crystal, space group, case, functional, remark, result
monoclinic Y2Sc2In3N7, C2/m, "neutral missing Sc atom, supercell size: 42 atoms", r2SCAN+rVV10, "doubtful: the moment doesn't fit the electron count, so bands are partly filled on this k-mesh", net spin moment of the cell 2.195 μB; largest spin moment on one atom 0.332 μB
trigonal Cs2TeO3 (cesium tellurite), P3, "Ga at the Te position, site fraction 1/6", r2SCAN, -, substitution energy 1.76 eV
orthorhombic MoMn2B4, Immm, "(100) facet, slab thickness = 4.5 Å", r2SCAN, doubtful: it includes the strain energy of another functional's geometry, surface energy 2.98 J/m2
tetragonal DyAu2Al2, P4/nmm, "(100) facet, slab thickness = 4.3 Å", BLYP+U+SOC, -, magnetic moment 1.04 μB/atom
monoclinic ordered Al0.5In0.25Ga0.25Te0.25Se0.25S0.5, Pm, -, PBEsol, doubtful: the cell and its end members may not have kept one structure, energy of mixing from In3GaTeSeS2 and Al3GaTeSeS2 in the Pm structure 6.566 meV/atom
triclinic CaTi2O5, P-1, -, MACE-MPA-0+D3(BJ) (machine-learned potential), -, volume 12.3 Å³/atom
ordered InTe0.5S0.5, -, free-standing 2D crystal, N12, doubtful, electron affinity 4.50 eV
tetragonal Na2SnF6 (sodium hexafluorostannate), P4_2/mnm, "neutral F self-interstitial, supercell size: 36 atoms", r2SCAN, -, net spin moment of the cell 1 μB; largest spin moment on one atom 0.636 μB